Computed values

formula & space group & case & functional & ionization energy [eV] \\
\hline
SnGe2O6 & C2/c & (110) surface, ending in O over O and Sn, from the bulk band edges & r2SCAN meta-GGA & 7.96 \\
Sr2CaMoO6 & P21/c & (010) surface, ending in O over O and Sr, from the bulk band edges & HSE06 hybrid DFT & 7.33 \\